Computed values

[r²SCAN+rVV10+SOC] Lu2Si2O7 [#12], sheared by +3.38% between the [001] and [010] axes: hole eff. mass (directional harmonic avg.) = 3.017 mₑ, ΔE vs. the undeformed cell = 3.464 meV atom⁻¹, τ_shear = 2.644 GPa
[LDA] rhombohedral KNbO3 [R3m] (remark: doubtful): hole eff. mass (directional harmonic avg.) = 1.418 mₑ
[HSE06+D3] N2O [#62], sheared by +3.38% between the [001] and [100] axes (remark: doubtful): hole eff. mass (directional harmonic avg.) = 3.413 mₑ
[r²SCAN+D3(BJ)] Bi2Se3S [Cm]: hole eff. mass (directional harmonic avg.) = 0.287 mₑ
[r²SCAN+D3(BJ)] C2H12Ga2N2 [P21/c], at 1 GPa (remark: doubtful): hole eff. mass (directional harmonic avg.) = 2.523 mₑ
[r²SCAN+D4] ordered In0.4Ga0.6P [#44], -0.8% (100) biaxial strain: hole eff. mass (directional harmonic avg.) = 0.224 mₑ, ΔE vs. the undeformed cell = 1.546 meV atom⁻¹, mean in-plane stress (negative in compression) = -1.415 GPa
[LDA] CaAt2 [#164], +3% biaxial (0001) strain at constant perpendicular cell length: hole eff. mass (directional harmonic avg.) = 0.633 mₑ
[PBEsol] alpha-B2O3 [P3121], +3% uniaxial strain along [0001] (remark: doubtful): hole eff. mass (directional harmonic avg.) = 3.523 mₑ
[r2SCAN] Be3HgZn3Se7 [#160], cell parameters taken from Be3HgZn3S7: hole eff. mass (directional harmonic avg.) = 0.575 mₑ
[PBEsol] Hf2TiSiO8 [#35], -2% (001) biaxial strain: hole eff. mass (directional harmonic avg.) = 2.084 mₑ, ΔE vs. the undeformed cell = 11.89 meV atom⁻¹, mean in-plane stress (negative in compression) = -8.836 GPa
[LDA] Sc2Ge2O7 [#15], cell parameters taken from Al2Ge2O7 (remark: doubtful): hole eff. mass (directional harmonic avg.) = 2.263 mₑ
[PBEsol] Al2Ga2S5Se [C2], +1.5% biaxial strain in the (001) plane: hole eff. mass (directional harmonic avg.) = 0.639 mₑ, ΔE vs. the undeformed cell = 4.648 meV atom⁻¹, mean in-plane stress (negative in compression) = 2.804 GPa